First-principles data

| formula | symmetry | system | method | remark | result | lab value |
|---|---|---|---|---|---|---|
| MgHf3Ti2Ni6 | Immm | - | DFT-PBEsol | - | volume 14.5 Å³/atom | - |
| Hf2RhZn | - | (110) film, about 9 Å thick, with Ir for the outermost Rh | DFT-r2SCAN | - | density of states within about 0.2 eV of the Fermi level 0.672 states/eV per atom | - |
| Cd3Se2Te | Imm2 | - | DFT-r2SCAN | - | volume 30.9 Å³/atom | - |
| orthorhombic CCoCr2 | Pnma | (010)-oriented surface, d_slab = 9.7 Å | mBEEF | doubtful | net magnetic moment 0.35 μB/atom | - |
| corundum-type Ga2O3 | - | (0001)-oriented surface, d_slab = 9.0 Å | HSE06@PBE | - | computed smallest direct gap 4.638 eV | bulk Ga2O3 (α (corundum), R-3c): smallest direct gap 5.3 eV |
| trigonal Co4IrNi3 | P3m1 | - | PBEsol+DMFT | - | largest lasting moment of a d shell in the paramagnet 0.872 μB; largest instantaneous moment of a d shell 1.647 μB; mass enhancement of the quasiparticles 2.115 | - |
| Li8Te3S | Pm-3m | - | PET-OMat-S (machine-learned potential) | - | volume 21.0 Å³/atom | - |
| rock-salt CTa | - | Sc substitutional on Ta (Sc_Ta), 1 out of 27 | PET-OMat-S (machine-learned potential) | - | substitution energy -1.03 eV | - |
| tetragonal Al2MnV | P4/mmm | neutral He at an interstitial site (He_i), supercell of 32 atoms | DFT-r2SCAN | doubtful | largest shift of a host atom 0.215 Å | - |
| Cu2ZnGeTe4 | I-4 | Ga substituting for Cu (site 1 of 2), 1 in 10 | r²SCAN+SOC | doubtful: it includes the strain energy of another functional's geometry | substitution energy 0.61 eV | - |
| tetragonal Ge2Pd2U | I4/mmm | (100)-oriented surface, d_slab = 4.1 Å | DFT-r2SCAN | not the ground state | work function 4.44 eV | - |
| rhombohedral Al3CuNi | R3m | - | HISS | - | density of states within about 0.4 eV of the Fermi level 0.262 states/eV per atom | - |